a-InGaZnO4 cooled at a rate of 3 × 10¹² K/s, Ga atom (bonded to 5 O; 3.11 Å from the defect) at interstitial H (charge -1; as H on metal; nearest metals Zn at 1.7 Å, In at 2.0 Å, Ga at 2.4 Å, Zn at 3.0 Å and Ga at 3.1 Å)
functional: HSE06 on r²SCAN geometries
remark: such values missed their lab check; a learned potential made the glass; usually not the lowest form at this charge
quadrupole coupling C_Q of ⁷¹Ga: 13.8 MHz